Computed values

Task: estimate the v2-sregTM result for TaFePd₄ (Cmmm, No. 65).
Answer: calculated VBM–CBM gap 0.00 eV

Q: What does HSE06+D3 give for C₁₈Cl₁₂ (C2/c, No. 15)?
A: The calculated smallest valence-to-conduction band gap at the same k-point is 2.852 eV.

Task: estimate the vdW-DF-C09 result for SrLi₆Zn₄ (P6̄m2, No. 187).
Answer: formation enthalpy -0.05 eV/atom

Q: What does PET-OMat-S (machine-learned potential) give for ZrNb3Ru (R3m)?
A: The formation enthalpy is -0.11 eV/atom.

Q: What does r2SCAN give for omega-phase Ti?
A: The near-Fermi-level density of states (DOS, window half-width ≈ 0.2 eV) is 0.841 states/eV per atom and the average Fermi velocity is 2.153 10⁵ m/s.

Task: estimate the SevenNet-l3i5 (machine-learned potential) result for Cr₈Co (I4/mmm, No. 139) (uniaxially strained by -1.2% along [100]).
Answer: E_strained − E_unstrained 0.687 meV/atom and uniaxial stress (+ tensile, − compressive) -1.612 GPa

Q: What does AM05 give for Ti₃CrTe₆ (R3̄, No. 148) (remark: doubtful: it includes the strain energy of another functional's geometry)?
A: The formation enthalpy is -0.56 eV/atom.

Q: What does MACE-MPA-0 (machine-learned potential) give for Cu2TeS (Cmc21)?
A: The V/N is 21.9 Å³/atom.

Task: estimate the BEEF-vdW result for SrHg₂InBi (C2/m, No. 12).
Answer: formation enthalpy -0.24 eV/atom

Task: estimate the LDA result for CS₂ (P4₂/mnm, No. 136) (remark: doubtful).
Answer: directionally averaged hole effective mass (harmonic mean) 0.923 m_e

Task: estimate the MACE-MPA-0 (machine-learned potential) result for TiCo₂P₂ (I4/mmm, No. 139).
Answer: formation enthalpy -0.77 eV/atom

Task: estimate the r2SCAN result for MnFe₅PtCo (Amm2, No. 38).
Answer: magnetization M 2.41 μB per atom

Task: estimate the r2SCAN+D3(BJ) result for WSe2 (P21/m).
Answer: formation enthalpy -0.51 eV/atom
Experimentally, WSe2 (P63/mmc) has a formation enthalpy of -0.6571 eV/atom (298.15 K, third-law evaluation of vapour pressures at 1173-1423 K, uncertainty 10 kJ/mol, Knudsen effusion).

Q: What does r2SCAN+D3(BJ) give for AuS₂TaO₇ (Cmcm, No. 63)?
A: The strong optical absorption onset E_onset at 10 μm⁻¹ is 3.948 eV, the 589 nm reflectivity is 14.21 %, the refractive index at a wavelength of 589 nm is 2.210, the 589 nm extinction coefficient is 0.017, the refractive index at a wavelength of 193 nm is 1.744 and the 193 nm extinction coefficient is 1.291.

Q: What does PBEsol give for CoRh2Se4 (C2/m)?
A: The near-Fermi-level density of states (DOS, window half-width ≈ 0.2 eV) is 0.690 states/eV per atom, the spin polarisation of the electronic states near the Fermi level is -16.46 % and the max. atomic spin moment m_s is 0.567 μB.

Task: estimate the MACE-MPA-0 (machine-learned potential) result for InCo₅S₈ (C2/m, No. 12) (remark: without LO-TO splitting).
Answer: maximum zone-center phonon frequency (no LO-TO splitting) 329 cm⁻¹

Task: estimate the HSE06+D3 result for thiourea (CH₄N₂S) phase VI (at p = 2 GPa).
Answer: calculated smallest valence-to-conduction band gap at the same k-point 4.427 eV and directionally averaged hole effective mass (harmonic mean) 1.712 m_e

Task: estimate the B1WC result for BaSrGeS4 (P21/m).
Answer: calculated smallest valence-to-conduction band gap at the same k-point 3.699 eV

Task: estimate the HSE06+D3 result for Sn₂O₃H₂ (R3̄, No. 148).
Answer: median optical excitation energy 9.593 eV

Q: What does HISS+SOC give for CaCo₂Sn₂ (I4/mmm, No. 139)?
A: The V/N is 19.6 Å³/atom.

Task: estimate the PET-OMAD-S (machine-learned potential) result for Mo3Rh (Pm-3n).
Answer: bulk modulus B_0 262 GPa

Q: What does PBEsol give for WIn2OF5 (I4mm) (remark: doubtful: the average over energy may be far from the value at the Fermi level itself, and can even change the other way)?
A: The near-Fermi-level density of states (DOS, window half-width ≈ 0.2 eV) is 0.601 states/eV per atom.

Q: What does PET-OMAD-S (machine-learned potential) give for MnP-type NiGe (+1.2% shear deformation between [100] and [001])?
A: The E_strained − E_unstrained is 0.584 meV/atom and the shearing stress is 1.165 GPa.

Task: estimate the DD-r2SCANH result for Kr (P6₃/mmc, No. 194).
Answer: strong optical absorption onset E_onset at 10 μm⁻¹ 12.38 eV, 589 nm reflectivity 2.317 %, refractive index at a wavelength of 589 nm 1.359, 589 nm extinction coefficient 0.000, refractive index at a wavelength of 193 nm 1.402 and 193 nm extinction coefficient 0.000
When Kr (solid, Fm-3m) is measured, the refractive index is 1.367 (at 589 nm, 67 K).

Q: What does MACE-MPA-0 (machine-learned potential) give for NiPd2Fe (P4/mmm)?
A: The formation enthalpy is -0.07 eV/atom.

Q: What does PET-OMat-S (machine-learned potential) give for CsMnOSe (P4/nmm) (remark: not the ground state)?
A: The V/N is 27.4 Å³/atom.

Q: What does r2SCAN give for TaMo3 (Fm-3m)?
A: The formation enthalpy is -0.12 eV/atom.

Q: What does OFR2 give for NaPdAu₃C₆N₆ (P312, No. 149) (at p = 12 GPa) (remark: doubtful: the average over energy may be far from the value at the Fermi level itself, and can even change the other way)?
A: The near-Fermi-level density of states (DOS, window half-width ≈ 0.4 eV) is 0.337 states/eV per atom.

Task: estimate the PBEsol result for CaCdNb₄O₁₂ (C2/m, No. 12) (remark: doubtful).
Answer: directionally averaged hole effective mass (harmonic mean) 1.326 m_e

Q: What does MACE-MPA-0 (machine-learned potential) give for MgZrCuRh (P4̄2m, No. 111)?
A: The single-crystal elastic constant C44 is 45.82 GPa, the ν (Hill average) is 0.345, the polycrystalline longitudinal elastic wave velocity v_l is 4.600 km/s, the polycrystalline transverse sound velocity is 2.238 km/s and the Debye temperature (elastic) is 292.6 K.

Q: What does PET-OMat-S (machine-learned potential) give for Sr4AuCu3 (Pmm2) (remark: without LO-TO splitting)?
A: The maximum zone-center phonon frequency (no LO-TO splitting) is 144 cm⁻¹.

Q: What does TASK give for KSc₂NbO₆ (R3, No. 146) (remark: doubtful)?
A: The electron band mass is 4.16 m_e.